According to r²SCAN, Ca5MgSr2 (I4/mmm) has a DOS(EF) of 1.28 per eV per atom.
According to r2SCAN+rVV10, Ba4GaBi8 (Pmm2) has a DOS(EF) of 0.38 per eV per atom.
At the r²SCAN level, IrPd3Pt12 (P4/mmm) shows a DOS(EF) of 1.81 per eV per atom.
At the r²SCAN level, CuHf5Pb3 (P6_3/mcm) shows a DOS(EF) of 0.68 per eV per atom.